DFT results

compound  symmetry  case  functional  remark  result
NH3 adlayer on the Si-terminated C49-TiSi2(021) surface (a < c < b)  -  1.36 nm² cell  optB88-vdW//rev-vdW-DF2  not checked against measurements; at best metastable in rev-vdW-DF2  average binding energy per adsorbate at 5.2 per nm², with negative meaning bound -0.37 eV
melt-quenched amorphous InGaZnO4 (quench rate 270 K/ps)  -  O atom (bonded to 1 In and 2 Ga; 3.78 Å from the defect) at an O vacancy (charge +2; the missing O was bonded to 1 Ga and 2 Zn; nearest metals Zn at 2.2 Å, Zn at 2.4 Å, Ga at 2.5 Å, Ga at 2.7 Å and Ga at 2.7 Å)  HSE06 on r2SCAN geometries  such values missed their lab check; a learned potential made the glass; includes a lasting rearrangement of the glass  ¹⁷O quadrupolar coupling constant C_Q 4.83 MHz
gaseous Rh(acac)(CO)  -  name: (acetylacetonato)(carbonyl)rhodium  r2SCAN-D4//ωB97X-D3(BJ)  not checked against measurements  IE_v 7.53 eV; ionization energy (adiabatic) 7.48 eV; electron affinity at the fixed neutral geometry 1.24 eV; adiabatic electron affinity Eea 1.60 eV; E(neutral) − E(anion) at the anion's equilibrium geometry 2.22 eV
surface reaction CHNH(a) → CNH(a) + H(a) on the Si termination of TiSi(210) (unit cell axes b < c < a)  -  -  optB88-vdW//rev-vdW-DF2  not checked against measurements  reaction energy at infinite separation of the adsorbed species 0.44 eV
wurtzite GaN  P63mc  Ge on Ga's site next to interstitial H, net spin 1 μB at charge +1 and 0 μB at charge 0, in a metastable form at charge 0  DD-r2SCAN + one-dimensional multiphonon theory with HSE06 coupling  one charge is never the lowest (negative U); the pair isn't bound at some charges; from an extrapolated curve; near or past the s-wave limit, so it only shows fast capture; such values missed their lab check badly, and real capture can be far faster  direct multiphonon-emission cross section for conduction-band electron capture at 300 K, q = +1 9.7e-13 cm²
4H-SiC  -  B_C–B_Si, in its lowest form at each charge  r²SCAN  not checked against measurements  lowest principal value of the elastic dipole tensor for q = -1, EF = E_VBM (positive = expansive) -4.9 eV; middle principal elastic dipole moment at charge -1, Fermi level at VBM (sign convention: positive expands the crystal) -2.3 eV; highest principal component of the elastic dipole tensor, P_max (charge state -1, Fermi level at the valence band maximum, positive for expansion of the host) 2.2 eV
quartz (SiO2)  P3_221, No. 154  Mg_Si–F_i, charge -2, spin 1/2, about C1 symmetry  HSE06  -  total spin population on the F atoms 0.10 electrons; total spin population on the Mg atoms 0.00 electrons; total spin population on the O atoms 0.91 electrons; total spin population on the Si atoms -0.02 electrons
an isolated pair of neutral Cu and Ta atoms  -  lowest electronic state found, relative to the separate atoms  scalar-relativistic PBE0  not checked against measurements; lacks spin-orbit coupling, which matters here  interaction potential at an internuclear distance of 1 Å 143.2 eV; interaction potential at an internuclear distance of 1.1 Å 87.21 eV; interaction potential at an internuclear distance of 1.2 Å 53.39 eV; interaction potential at an internuclear distance of 1.3 Å 32.83 eV; interaction potential at an internuclear distance of 1.4 Å 20.25 eV; interaction potential at an internuclear distance of 1.5 Å 12.48 eV